Computed values

Crystal  Space group  System  Theory  Result
Zr<sub>3</sub>NiO  Cmcm  +2% (001) biaxial strain  r2SCAN  longest Ni bond length in the first coordination shell 2.707 Å; strain perpendicular to the (001) plane -1.353 %
La<sub>2</sub>NiZn  Amm2  -1.5% (001) biaxial strain  r2SCAN  longest Ni bond length in the first coordination shell 3.139 Å; strain perpendicular to the (001) plane 2.025 %
orthorhombic nickel germanide  Pnma  uniaxial strain ε = -1% along [001]  r2SCAN  longest Ni bond length in the first coordination shell 2.809 Å; mean transverse strain ε<sub>trans</sub> 0.310 %
MnP-type nickel monosilicide  -  uniaxial strain ε = -2% along [100]  r2SCAN  longest Ni bond length in the first coordination shell 2.697 Å; mean transverse strain ε<sub>trans</sub> 0.679 %
Pt2Mo-type VNi<sub>2</sub>  -  -  r2SCAN  longest Ni bond length in the first coordination shell 2.535 Å
Na<sub>2</sub>NiZnO<sub>4</sub>  P2/m  uniaxial strain ε = +1.2% along [100]  r2SCAN  longest Ni bond length in the first coordination shell 1.925 Å; mean transverse strain ε<sub>trans</sub> -0.280 %
La<sub>2</sub>Ir<sub>2</sub>Ni  Immm  +1.5% (001) biaxial strain  r2SCAN  longest Ni bond length in the first coordination shell 2.576 Å; strain perpendicular to the (001) plane -1.349 %
TaNb3Ni2  Amm2  -  r2SCAN  longest Ni bond length in the first coordination shell 2.847 Å
Mn2FeNi  Pmm2  at 4 GPa  r2SCAN  longest Ni bond length in the first coordination shell 2.491 Å; relative volume change -1.301 %